1. Ca3Ag4In2 in C2/m, -2.4% uniaxial strain along [100]: r2SCAN meta-GGA density of electronic states g(E) within roughly 0.2 eV on either side of the Fermi level 0.502 states/eV per atom, E(ε) − E(0) 1.848 meV per atom, longitudinal stress in uniaxial tension (+) or compression (−) -1.034 GPa
2. Zn2LaSi2 in P4/mmm, tetragonal: vdW-DF2 E_form -0.30 eV atom⁻¹
3. BaPb3 in R-3m, rhombohedral: PET-OMAD-S (machine-learned potential) cell volume per atom 32.7 Å³/atom
4. Pb3Cd3SSe5 in P3m1: PET-OMat-S (machine-learned potential) (remark: without LO-TO splitting) highest phonon wavenumber at q = 0 (without LO–TO splitting) 211 cm^-1
5. PdNiInSn in P4mm, tetragonal, -3.6% [001] uniaxial strain, lateral dimensions fixed: vdW-DF2 calculated band gap 0.00 eV
6. FeSc2Si2 in P4/mbm, tetragonal, with the lattice vectors of FeTi2Si2: r2SCAN meta-GGA net magnetic moment μ 0.17 μB per atom
7. CdHgMgTe3 in I4mm, tetragonal, 1 GPa: DFT (PBEsol) density of electronic states g(E) within roughly 0.2 eV on either side of the Fermi level 0.344 states/eV per atom
8. ordered Sn0.25Ge0.75O2 in C2/m, monoclinic: r2SCAN meta-GGA calculated band gap 2.04 eV
9. Ir4Pt3 in Imm2: PET-OMat-S (machine-learned potential) bulk modulus K 286 GPa
10. IrNi5 in P-62m, hexagonal, ε_biax = +1.5% in the (0001) plane, all other strains zero: DFT (PBEsol) density of electronic states g(E) within roughly 0.2 eV on either side of the Fermi level 1.605 states/eV per atom, DOS spin polarization near E_F -59.00 %, maximum local spin moment 0.725 μB, E(ε) − E(0) 8.097 meV per atom, mean biaxial stress (tension positive) 7.753 GPa
11. MgSc2SiO6 in R-3, rhombohedral: HSE06 hybrid DFT E_form -3.23 eV atom⁻¹
12. KSbF6 in Fm-3m, cubic, uniaxial [001] strain of +1%: HSE06@PBE calculated minimum direct energy gap 7.821 eV